Simulation summary

At the r2SCAN ΔSCF on r2SCAN+rVV10 geometries level, a Cl atom (bonded to Mo, and to 2 Rh of the surface; one of 2 alike) of intact adsorbed MoCl5 on bare Rh(111) (coverage 1.01 per nm²) (remark: not checked against measurements; includes a rearrangement of the slab) shows a Cl 2p3/2 binding energy shift relative to Cl bonded to H in gas-phase HCl (work function of the adsorbate-free surface added) of -3.67 eV, a Cl 2p3/2 BE shift, initial-state part (adsorbate-free surface WF added, reference: Cl bonded to H in gas-phase HCl) of 0.93 eV and a Cl 2p3/2 BE shift due to final-state effects, referenced to Cl bound to H in HCl vapor (WF of the adsorbate-free surface added to the BE) of -4.60 eV.
At the HSE06 ΔSCF on r2SCAN+rVV10 geometries level, a Cl atom (in Cl3H2NTa; bonded to Ta; one of 3 alike) of the adsorbed product of the step N-TaCl4* + NH3 → N-TaCl3(NH2)* + HCl (earlier: TaCl5 binds at N-H and loses Cl as HCl) on β-Si₃N₄ (0001) with surface densities of 6.0 nm⁻² for NH₂ and 6.0 nm⁻² for NH (adsorbed at a surface density of 0.67 × 10¹⁴ per cm²) (remark: not checked against measurements; the product may have lower forms) shows a Cl 2p3/2 CLS relative to gas-phase TaCl₅ (Cl bonded to Ta, averaged over 5 atoms) of -3.54 eV.
According to r2SCAN ΔSCF on r2SCAN+rVV10 geometries, a Cl atom (in Cl2P; bonded to P; one of 2 alike) of reacted PCl3 (split into Cl2P (on Si) and Cl (on Si)) on OH- and H-passivated Si(100)-2×1 (one of each per dimer, OH lining one side of the row and H the other) (adsorbed at a surface density of 0.85 × 10¹⁴ per cm²) (remark: not checked against measurements; the surface is metastable, as it has a lower form; other products may be lower) has a chemical shift ΔE_b of the chlorine 2p3/2 binding energy relative to chlorine bonded to phosphorus in PCl₃ vapour of -2.31 eV, a Cl 2p3/2 BE shift, initial-state part (reference: Cl bonded to P in gas-phase PCl₃) of -0.53 eV and a Cl 2p3/2 BE shift due to final-state effects, referenced to Cl bound to P in PCl₃ vapor of -1.78 eV.
At the PBEsol ΔSCF on r2SCAN+rVV10 geometries level, a Cl atom (in Cl4Ta; bonded to Ta, and to Pt of the surface; one of 2 alike) of the adsorbed product of the step TaCl5 → TaCl4* + Cl* on bare Pt(111) (coverage 0.94 per nm²) (remark: not checked against measurements; the program warned about the relaxation's electronic state; the product may have lower forms) shows a ΔE_B(Cl 2p3/2) + Φ(adsorbate-free surface), relative to the average over 5 Cl bonded to Ta in gaseous TaCl₅ of -2.10 eV.
At the r2SCAN ΔSCF on r2SCAN+rVV10 geometries level, a Cl atom (bonded to 3 F, and to O of the surface) of intact adsorbed ClF3 on clean (-111) face of ZrO₂ in the monoclinic phase (adsorbed at a surface density of 0.75 × 10¹⁴ per cm²) (remark: not checked against measurements; at best metastable, as a reacted form is lower; less sure, as electrons probably drifted into a level that the hole pulls down) shows a XPS chemical shift of Cl 2p3/2 vs. Cl bonded to 3 F in ClF₃(g) of -4.55 eV and a screening contribution to the Cl 2p3/2 binding energy shift with respect to Cl bound to 3 F atoms in gaseous ClF₃ of -3.32 eV.
At the HSE06 ΔSCF on r2SCAN+rVV10 geometries level, a Cl atom (bonded to Mo, and to Ge of the surface; one of 4 alike) of intact adsorbed MoOCl4 on bare Ge(100), with buckled dimers (p(2×2)) (coverage 0.78 per nm²) (remark: not checked against measurements; at best metastable, as a reacted form is lower) shows a chemical shift ΔE_b of the chlorine 2p3/2 binding energy relative to chlorine bonded to molybdenum in MoOCl₄ vapour of -1.96 eV.
At the r2SCAN ΔSCF on r2SCAN+rVV10 geometries level, a Cl atom (in C2H6ClSi; bonded to Si, and to Ti of the surface) of reacted SiMe2Cl2 (split into C2H6ClSi (on Ti) and Cl (on Ti)) on bare TiN(100) (coverage 0.86 per nm²) (remark: not checked against measurements; other products may be lower) shows a core-level Cl 2p3/2 binding-energy shift (relative to Cl bonded to Si in gaseous SiMe2Cl2, after adding the adsorbate-free surface's work function) of -3.53 eV, an initial-state part of the Cl 2p3/2 shift (relative to Cl bonded to Si in gaseous SiMe2Cl2, after adding the adsorbate-free surface's work function) of -1.21 eV and a final-state (screening) part of the Cl 2p3/2 shift (relative to Cl bonded to Si in gaseous SiMe2Cl2, after adding the adsorbate-free surface's work function) of -2.32 eV.
According to r2SCAN ΔSCF on r2SCAN+rVV10 geometries, a Cl atom (bonded to Al; accepting 2 H bonds from O) of intact adsorbed [AlMe2Cl]2 on α-cristobalite SiO₂(101) slab with single (Q3) silanols at a coverage of 4.9 nm⁻² (adsorbed at a surface density of 0.61 × 10¹⁴ per cm²) (remark: not checked against measurements; partly dissociated, with a bond stretched by over 18%) has a core-level Cl 2p3/2 binding-energy shift (relative to Cl bonded to 2 Al in gaseous [AlMe2Cl]2) of -1.33 eV, an initial-state part of the Cl 2p3/2 shift (relative to Cl bonded to 2 Al in gaseous [AlMe2Cl]2) of -0.71 eV and a final-state (screening) part of the Cl 2p3/2 shift (relative to Cl bonded to 2 Al in gaseous [AlMe2Cl]2) of -0.62 eV.
At the PBEsol ΔSCF on r2SCAN+rVV10 geometries level, a Cl atom (bonded to Hf; one of 3 alike) of intact adsorbed HfCl4 on clean bixbyite In₂O₃(111) surface (adsorbed at a surface density of 0.56 × 10¹⁴ per cm²) (remark: not checked against measurements; partly dissociated, with a bond stretched by over 18%; at best metastable, as a reacted form is lower) shows a chemical shift ΔE_b of the chlorine 2p3/2 binding energy relative to chlorine bonded to hafnium in HfCl₄ vapour of -2.31 eV.
According to r2SCAN ΔSCF on r2SCAN+rVV10 geometries, a Cl atom (bonded to C, and to Cu of the surface; one of 2 alike) of intact adsorbed CCl4 on clean Cu(111) (adsorbed at a surface density of 1.14 × 10¹⁴ per cm²) (remark: not checked against measurements; at best metastable, as a reacted form is lower) has a Cl 2p3/2 binding energy shift relative to Cl bonded to C in gas-phase CCl₄ (work function of the adsorbate-free surface added) of -2.10 eV, a Cl 2p3/2 BE shift, initial-state part (adsorbate-free surface WF added, reference: Cl bonded to C in gas-phase CCl₄) of 1.14 eV and a Cl 2p3/2 BE shift due to final-state effects, referenced to Cl bound to C in CCl₄ vapor (WF of the adsorbate-free surface added to the BE) of -3.24 eV.
According to HSE06 ΔSCF on r2SCAN+rVV10 geometries, a Cl atom (in ClHf; bonded to Hf) of the adsorbed product of the step O-H* + (O)2HfCl2* → (O)3HfCl* + HCl (earlier: HfCl4 binds at O-H and loses Cl as HCl, then the grafted group loses Cl as HCl to another O-H) on hydroxylated monoclinic HfO2(001), with 7.6 bridging OH per nm² (coverage 0.95 per nm²) (remark: not checked against measurements; the product may have lower forms) has a chemical shift ΔE_b of the chlorine 2p3/2 binding energy relative to chlorine bonded to hafnium in HfCl₄ vapour of -2.53 eV.
According to PBEsol ΔSCF on r2SCAN+rVV10 geometries, a Cl atom (bonded to 3 W of the surface) of the adsorbed product of the step SiCl4 → SiCl3* + Cl* on clean W(110) (adsorbed at a surface density of 0.88 × 10¹⁴ per cm²) (remark: not checked against measurements; the product may have lower forms) has a Cl 2p3/2 binding energy shift relative to Cl bonded to Si in gas-phase SiCl₄ (work function of the adsorbate-free surface added) of -2.17 eV.
According to r2SCAN ΔSCF on r2SCAN+rVV10 geometries, a Cl atom (bonded to 3 Ta of the surface) of reacted ClF3 (split into Cl (on Ta) and 3 × F (on Ta)) on clean Ta(110) (adsorbed at a surface density of 0.81 × 10¹⁴ per cm²) (remark: not checked against measurements; other products may be lower) has a XPS chemical shift of Cl 2p3/2 vs. Cl bonded to 3 F in ClF₃(g) (adsorbate-free surface work function added) of -8.23 eV, a chlorine 2p3/2 chemical shift (initial-state part, relative to chlorine bonded to 3 F in ClF₃ vapour, after adding the work function of the surface without adsorbates) of -4.45 eV and a final-state (FS) term of the Cl 2p3/2 CLS (ref. Cl bound to 3 F in ClF₃ gas, adsorbate-free surface WF added) of -3.78 eV.
According to r2SCAN ΔSCF on r2SCAN+rVV10 geometries, a Cl atom (bonded to Ga of the surface) of reacted Cl2 (split into Cl (on As) and Cl (on Ga)) on clean GaAs(110) surface (adsorbed at a surface density of 0.74 × 10¹⁴ per cm²) (remark: not checked against measurements; other products may be lower) has a Cl 2p3/2 core-level shift (CLS) from Cl bonded to Cl in the free Cl₂ molecule of -5.04 eV, a ΔBE_initial(Cl 2p3/2) vs Cl bonded to Cl in gas-phase Cl₂ of -2.47 eV and a final-state contribution ΔE_final to the Cl 2p3/2 BE shift from Cl bonded to a neighboring Cl in gaseous Cl₂ of -2.57 eV.